Computed values

Calculations on Ta2W2Cu (No. 139) with SOGGA11 yield a density of states within about 0.4 eV of the Fermi level of 0.723 states/eV per atom.